crystal  symmetry  theory  result
monoclinic Ba-Sr-Ca compound Ba2Sr2Ca5  C2/m  r²SCAN  average Bader volume per Ba atom 50.9 Å³; average Bader volume per Sr atom 40.4 Å³; average Bader volume per Ca atom 55.4 Å³
tetragonal Sc-Zr-Ru-Al compound ScZrRuAl  P4mm  r²SCAN  elastic stiffness C11 224 GPa; elastic stiffness C12 76.2 GPa; elastic stiffness C13 100 GPa; elastic stiffness C33 141 GPa; elastic stiffness C44 82.8 GPa; elastic stiffness C66 85.5 GPa
rhombohedral Sc-Mg-Rh-Ir compound Sc4MgRhIr2  R-3m  r²SCAN  ħω_p (intraband, unscreened) 3.56 eV; minimum unscreened ħω_p over polarizations 3.30 eV; energy of the lowest plasmon mode 13.59 eV; plasmonic quality factor −ε_1/ε_2 at 633 nm 0.30; solar energy absorption of an opaque layer 45 %; visible light transmittance of a 10 nm film 36 %
Rb2PtAs2  Cmcm  r2SCAN with spin–orbit coupling  valence-band spin splitting Δ_v 0.00 meV; VB spin-splitting coefficient α 0.00 eV Å; spin splitting of the conduction band 0.00 meV; linear spin-splitting coefficient of the conduction band 0.00 eV Å
orthorhombic GePdS3  Cmc2_1  r2SCAN+rVV10  avg. Bader charge (Pd) 0.42 e; avg. Bader charge (Ge) 1.35 e; avg. Bader charge (S) -0.59 e
NiRu3Al4  Pmmm  r²SCAN  formation energy from the elements -0.76 eV/atom
monoclinic Na5Co2O5 (sodium cobalt oxide)  C2/c  r2SCAN+U shifted to the HSE06 gap  index of refraction for c-polarized light (589 nm) 1.79; refractive index at 589 nm for light polarized along b 1.87; index of refraction for 589 nm light polarized perpendicular to the bc-plane 1.95
rhombohedral La-Rh-Pt compound La3Rh2Pt7  R-3m  r²SCAN  interband imaginary permittivity ε″ at 0.5 eV 86; interband imaginary permittivity ε″ at 0.75 eV 42; interband imaginary permittivity ε″ at 1 eV 35; interband imaginary permittivity ε″ at 1.25 eV 38; interband imaginary permittivity ε″ at 1.5 eV 44; interband imaginary permittivity ε″ at 2 eV 26